{"formula": "gaseous Mo(N(CH3)2)4", "xc": "ωB97X-D3(BJ)", "electric dipole moment [D]": 0.00}
{"formula": "gaseous W(iPr)Cl5", "xc": "PBE0-D3(BJ)", "molecular dipole moment [D]": 3.01, "E(HOMO) [eV]": -7.87, "computed E_LUMO − E_HOMO [eV]": 3.39, "zero-point correction [kJ mol⁻¹]": 263.2, "standard entropy S° at 298 K [J/(mol K)]": 498, "strongest infrared absorption peak, harmonic wavenumber [cm-1]": 372}